According to HSE12s, Al8LaCa3 (#160) has an average DOS within approximately ±0.4 eV of the Fermi level of 0.434 states/eV per atom. At the r²SCAN+D4+SOC level, Cd substituting for Zn in Au3Zn (P-6m2) (1 in 9) (remark: doubtful) shows an average DOS within approximately ±0.4 eV of the Fermi level of 0.373 states/eV per atom. According to r²SCAN+rVV10, a vanadium substitutional on Cr in GaCr4 (#87) (V doping level: 8.33%) (remark: doubtful: the average over energy may be far from the value at the Fermi level itself, and can even change the other way) has an average DOS within approximately ±0.4 eV of the Fermi level of 0.661 states/eV per atom. According to GGA-PBEsol, the neutral point defect Mo_V (8-fold site) in IrMo5V6 (#71) (simulation box of 24 atoms) has an average DOS within approximately ±0.4 eV of the Fermi level of 0.585 states/eV per atom. At the GGA-PBEsol level, a neutral O vacancy (site 2 of 2) in RuAgO4 (C2/c) (24-atom cell) shows an average DOS within approximately ±0.4 eV of the Fermi level of 0.543 states/eV per atom. According to vdW-DF3-opt2, the point defect P_Cu in Cu3AsS4 (#215) (1 out of 12) has an average DOS within approximately ±0.4 eV of the Fermi level of 0.349 states/eV per atom. At the HSE level, the neutral point defect In_Ag in In4CuAg (#66) (simulation box of 36 atoms) shows an average DOS within approximately ±0.4 eV of the Fermi level of 0.321 states/eV per atom. At the WC level, RuRhAl12 (Amm2) shows an average DOS within approximately ±0.4 eV of the Fermi level of 0.322 states/eV per atom.